Computed values

Within PET-OMAD-S (machine-learned potential), a (010) slab of MoW<sub>5</sub>Ta<sub>6</sub> (No. 71) (13.6 Å slab) is found to have a surface energy per unit area of 3.08 J/m^2.
Within HSE06, a (001) slab of TaZrO<sub>4</sub> (No. 14) (5.3 Å slab) (remark: doubtful: it includes the strain energy of another functional's geometry) is found to have a surface energy per unit area of 1.13 J/m^2.
Within HISS, a (10-10) slab of TlPdGd (No. 189) (13.3 Å slab) (remark: doubtful: it includes the strain energy of another functional's geometry) is found to have a surface energy per unit area of 1.24 J/m^2.
A (0001) slab of scandium sesquitelluride (Sc<sub>2</sub>Te<sub>3</sub>) (No. 167) (9.9 Å slab) was studied in PET-OMat-S+D3(BJ) (machine-learned potential), where its surface energy per unit area equals 0.17 J/m^2.
A (311) slab of Ti<sub>3</sub>Sb (No. 221) (12.4 Å slab) was studied in SG4 (remark: doubtful: it includes the strain energy of another functional's geometry), where its surface energy per unit area equals 1.81 J/m^2.
Within PBEsol, the (101) surface of WCo3Al2 (P4/mmm) (5.3 Å film) is found to have a surface energy per unit area of 3.13 J/m^2.
Within SevenNet-0 (machine-learned potential), the (11-20) surface of CsRhSe2 (P-3m1) (5.8 Å film) is found to have a surface energy per unit area of 0.19 J/m^2.
A (100) slab of uranium(IV) oxysulfide (UOS) (No. 129) (5.6 Å slab) was studied in SevenNet-l3i5 (machine-learned potential), where its surface energy per unit area equals 0.91 J/m^2.
Within r2SCAN, a (001) slab of RuAsSe (No. 14) (11.3 Å slab) is found to have a surface energy per unit area of 1.02 J/m^2.
Within r2SCAN, a (010) slab of Zn<sub>6</sub>TiZr<sub>5</sub> (No. 65) (6.9 Å slab) is found to have a surface energy per unit area of 1.81 J/m^2.
A (110) slab of In<sub>3</sub>Se<sub>4</sub> (No. 12) (3.8 Å slab) was studied in HSE06 (remark: doubtful: it includes the strain energy of another functional's geometry), where its surface energy per unit area equals 0.18 J/m^2.
A (100) slab of PdFeYSi<sub>2</sub> (No. 119) (7.9 Å slab) was studied in r2SCAN (remark: doubtful: it includes the strain energy of another functional's geometry), where its surface energy per unit area equals 1.80 J/m^2.
A (110) slab of Cu<sub>2</sub>YLa (No. 225) (9.9 Å slab) was studied in HSE06 (remark: doubtful: it includes the strain energy of another functional's geometry), where its surface energy per unit area equals 0.91 J/m^2.
Within BLYP+D3(BJ), a (100) slab of NaRbO (No. 129) (6.1 Å slab) (remark: doubtful: it includes the strain energy of another functional's geometry) is found to have a surface energy per unit area of 0.97 J/m^2.
The (11-20) surface of FeCoPt (P-6m2) (8.2 Å film) was studied in SevenNet-l3i5 (machine-learned potential), where its surface energy per unit area equals 2.44 J/m^2.
The (101) surface of Y3ScAg2 (P4/mmm) (17.0 Å film) was studied in PBEsol, where its surface energy per unit area equals 1.26 J/m^2.
A (100) slab of Cu<sub>3</sub>Ir (No. 129) (4.0 Å slab) was studied in SG4 (remark: doubtful: it includes the strain energy of another functional's geometry), where its surface energy per unit area equals 2.36 J/m^2.
Within TM, a (010) slab of SnPb<sub>2</sub>MgSe<sub>4</sub> (No. 12) (10.4 Å slab) (remark: doubtful: it includes the strain energy of another functional's geometry) is found to have a surface energy per unit area of 0.52 J/m^2.
A (11-20) slab of Mo<sub>6</sub>Ta (No. 148) (17.6 Å slab) was studied in EAM (force field), where its surface energy per unit area equals 2.35 J/m^2.
Within LDA, a (100) slab of Li<sub>2</sub>CsSb (No. 59) (4.8 Å slab) (remark: doubtful: it includes the strain energy of another functional's geometry) is found to have a surface energy per unit area of 0.46 J/m^2.
Within HSE06, a (100) slab of BiZrHf (No. 62) (11.2 Å slab) (remark: doubtful: it includes the strain energy of another functional's geometry) is found to have a surface energy per unit area of 1.76 J/m^2.
Within MS-B86bl, a (110) slab of Zn<sub>2</sub>AuZr (No. 216) (11.4 Å slab) (remark: doubtful: it includes the strain energy of another functional's geometry) is found to have a surface energy per unit area of 1.24 J/m^2.
Within r2SCAN, the (010) surface of Mg2Cd3S2Se3 (Cm) (4.2 Å film) is found to have a surface energy per unit area of 0.40 J/m^2.
Within LDA, a (010) slab of AlNiCa (No. 57) (7.5 Å slab) (remark: doubtful: it includes the strain energy of another functional's geometry) is found to have a surface energy per unit area of 1.58 J/m^2.
Within MACE-MPA-0 (machine-learned potential), a (10-11) slab of Sn<sub>4</sub>Cu<sub>2</sub>Pd (No. 166) (11.0 Å slab) is found to have a surface energy per unit area of 0.56 J/m^2.
A (010) slab of In<sub>6</sub>Mg<sub>5</sub>Sr (No. 65) (7.1 Å slab) was studied in PBEsol, where its surface energy per unit area equals 0.74 J/m^2.
Within LDA, a (110) slab of AlWTaTi (No. 99) (4.6 Å slab) (remark: doubtful: it includes the strain energy of another functional's geometry) is found to have a surface energy per unit area of 2.51 J/m^2.
Within TM, the (110) surface of Hf3Sb (I-4) (15.7 Å film) (remark: doubtful: it includes the strain energy of another functional's geometry) is found to have a surface energy per unit area of 1.80 J/m^2.
Within r2SCAN, a (110) slab of InCsBr<sub>3</sub> (No. 2) (8.4 Å slab) is found to have a surface energy per unit area of 0.27 J/m^2.
Within r2SCAN, a (001) slab of Zn<sub>5</sub>FeSc<sub>6</sub> (No. 71) (13.7 Å slab) is found to have a surface energy per unit area of 1.40 J/m^2.
Within PBEsol, the (110) surface of TiCoNiGa (F-43m) (4.1 Å film) is found to have a surface energy per unit area of 1.97 J/m^2.
Within WC, the (010) surface of Sr2Bi2O2Te3 (C2/m) (4.2 Å film) (remark: doubtful: it includes the strain energy of another functional's geometry) is found to have a surface energy per unit area of 0.44 J/m^2.